Calculated properties

With r2SCAN, we obtain for the (170) surface of SrPdTl2 (space group Cmcm) a work function of 3.21 eV.
Calculations on G-lanthanum disilicate with r2SCAN yield an electronic permittivity of 3.22, a lowest optical vibration at Γ of 61 cm⁻¹ and a highest vibration at Γ, with the longitudinal shift of 1123 cm⁻¹.
With r2SCAN+rVV10, we obtain for ZrTiAs (space group Pnma) (remark: the magnetic order is undecided) a net magnetic moment of 0.00 μB per atom.
Calculations on Al₂MgCaBa₂F₁₄ (space group C2/c) with a search for hops corrected in HSE06 (with a learned potential, which alone relaxed some or all structures) (remark: here with no correction for the supercell's size) yield a migration barrier for F by vacancies in all three directions, by HSE06 of 0.842 eV.
With r2SCAN+rVV10, we obtain for Hg₂PbI₆ (space group C2/m) a volume of 41.7 Å³ per atom.
With HSE06, we obtain for Rb₂SiP₂ (space group Ibam) a net magnetic moment of 0.00 μB per atom.
With r2SCAN+rVV10, we obtain for SnK₂Se₂ (space group P2₁/c) a formation energy of -1.04 eV per atom.
With r2SCAN, we obtain for La₂C₂S (space group C2/c) a formation energy of -1.20 eV per atom.
With r2SCAN+rVV10, we obtain for InGeTe₃ (space group P3̄1m) a step in the vacuum level across a free layer of 0.00 eV.
Calculations on the (122) surface of PTO (space group Amm2) with r2SCAN+rVV10 yield a surface energy of 1.20 J/m².
Calculations on the (110) surface of LiAcN (space group P4/nmm) with r2SCAN yield an adsorption energy of whole CH4 in r2SCAN of -0.12 eV.
Calculations on InTe₂ (space group C2/m) with r2SCAN+rVV10 yield a formation energy of -0.27 eV per atom.
Calculations on the (110) surface of Au₅CaLi (space group I4̄m2) with r2SCAN yield an adsorption energy of whole H2 in r2SCAN of -0.11 eV.
With r2SCAN, against HSE06's band edges, we obtain for Rh on Si's site in 8H-SiC (space group P63mc) a defect's donor level, below the conduction-band bottom of 0.84 eV, a defect's acceptor level, above the valence-band top of 2.29 eV and a defect's deepest level, from the nearer band edge of 0.84 eV.
Calculations on Sc replacing Ti (Sc(Ti)) in V₂TiO₇ (space group Pa3̄) with the study of a defect (r2SCAN, along one configuration coordinate) yield a width of the defect's emission band at half its height, at 300 K of 0.61 eV and a defect's Huang-Rhys factor of 9.8.
Calculations on InZnAgTe₃ (space group C222₁) with HSEsol yield a calculated least direct gap of 1.24 eV, a calculated band gap with spin-orbit coupling of 0.97 eV, a density of 5.97 g/cm³ and an energy above competing phases of 9 meV/atom.
Calculations on CuB4O7 (space group Cmcm) with r2SCAN+U+rVV10 yield a calculated least direct gap of 2.51 eV.
With r2SCAN+rVV10, we obtain for Mg24Zn7CrTe32 (space group P-42m) (remark: the magnetic order is undecided) a net magnetic moment of 0.06 μB per atom.
With r2SCAN, of the electrons alone, at long wavelengths, we obtain for orthorhombic bismuth metasilicate (space group Cmc2₁) a birefringence of 0.142 and a refractive index of 2.135.
Calculations on GaNdSb₂ (space group I4̄2d) with r2SCAN yield a volume of 26.9 Å³ per atom.
With HSE06, we obtain for Nb₄Ti₃Ba₈O₂₄ (space group P3̄m1) a calculated band gap of 3.46 eV.
With r2SCAN+rVV10, we obtain for the (011̄2) surface of Bi2Te3-type diindium tritelluride (remark: perhaps lowered by a distortion) a surface energy of 0.35 J/m².
Calculations on the (102) surface of PrCo2As2 (space group I4/mmm) with r2SCAN yield a work function of 4.23 eV.
With r2SCAN+rVV10, we obtain for CrPb₁₅S₄₈ (space group Cm) a density of 4.74 g/cm³, an energy above competing phases of 101 meV/atom and a cohesive energy of 3.35 eV/atom.
Calculations on Zn₃CoSc₄ (space group P4/mmm) with r2SCAN yield a shear modulus of 53 GPa and a Young's modulus of 132 GPa.
Calculations on Si₃As₄ (space group P4̄3m) with QSGW with the vertex yield a band gap by QSGW with the vertex of 1.14 eV and a least direct gap by QSGW with the vertex of 1.20 eV.
Calculations on WIn₆O₁₂ (space group R3̄) with r2SCAN+rVV10 yield a formation energy of -2.00 eV per atom.
Calculations on the (131) surface of Sc₂YN₃ (space group C2/m) with r2SCAN yield a surface energy of 1.20 J/m².
Calculations on KLiCdO2 (space group C2/m) with r2SCAN yield a volume of 14.6 Å³ per atom.
With DD-r2SCANH with spin-orbit coupling, we obtain for Bi₂BaO₄ (space group C2/m) an excess of the least direct gap over the band gap by DD-r2SCANH of 0.03 eV.
Calculations on Ni₃Nb (space group Pmmn) with r2SCAN yield a density of 9.28 g/cm³, an energy above competing phases of -79 meV/atom, a cohesive energy of 5.38 eV/atom and a states at Fermi level of 0.63 per eV per atom.
Calculations on the (001) surface of AlZn₃Ba₄ (space group Pmm2) with r2SCAN yield an adsorption energy of whole NH3 in r2SCAN of -0.54 eV.